Simulation summary

[ωB97M-V//ωB97X-D3(BJ)] gas-phase dissociation GeH3(OMe)⁺ → GeH2(OMe)⁺ + H (remark: not checked against measurements): dissociation energy at 0 K = 1.21 eV
[ωB97M-V//ωB97X-D3(BJ)] the gas-phase dissociation CHFBrI⁺ (rearranged) → CHFI + Br⁺ (remark: not checked against measurements): dissociation energy at 0 K = 4.74 eV
[ωB97M-V//ωB97X-D3(BJ)] the gas-phase dissociation GeF3Br⁺ → GeF2Br + F⁺ (remark: not checked against measurements): dissociation energy at 0 K = 10.87 eV
[ωB97M-V//ωB97X-D3(BJ)] gas-phase dissociation In(OEt)3⁻ → In(OEt)2 + OEt⁻ (remark: not checked against measurements): dissociation energy at 0 K = 2.86 eV
[ωB97M-V//ωB97X-D3(BJ)] I⁺ loss from the rearranged gas-phase CoOI2⁺ ion to give CoOI (remark: not checked against measurements; includes a large, rough spin-orbit shift): dissociation energy at 0 K = 2.72 eV
[ωB97M-V//ωB97X-D3(BJ)] gas-phase dissociation GeMe2Br2⁻ → GeMeBr2⁻ + CH3 (remark: not checked against measurements): dissociation energy at 0 K = 1.22 eV
[ωB97M-V//ωB97X-D3(BJ)] reaction WCl4⁺(g) → WCl3(g) + Cl⁺(g) (remark: not checked against measurements): dissociation energy at 0 K = 8.53 eV
[ωB97M-V//ωB97X-D3(BJ)] gas-phase dissociation CF3CHFCHF2⁻ (much stretched) → CF3CHFCHF⁻ (rearranged) + F, parent molecule: 1,1,1,2,3,3-hexafluoropropane (remark: not checked against measurements): dissociation energy at 0 K = 2.36 eV
[ωB97M-V//ωB97X-D3(BJ)] the gas-phase dissociation Ni(EtCp)⁻ → Ni + EtCp⁻ (remark: not checked against measurements; a ground state's spin is unsure): dissociation energy at 0 K = 1.73 eV
[ωB97M-V//ωB97X-D3(BJ)] gas-phase dissociation Ru(CO)4(CNMe)⁺ → Ru(CO)4⁺ + CNMe, CNMe: methyl isocyanide (remark: not checked against measurements; far from the other functionals): dissociation energy at 0 K = 2.06 eV
[ωB97M-V//ωB97X-D3(BJ)] the gas-phase dissociation HfCp2(OMe)2⁺ → HfCp(OMe)2 + Cp⁺ (remark: not checked against measurements): dissociation energy at 0 K = 4.42 eV
[ωB97M-V//ωB97X-D3(BJ)] gas-phase dissociation TaMeCl2⁺ → TaMeCl⁺ + Cl (remark: not checked against measurements): dissociation energy at 0 K = 4.97 eV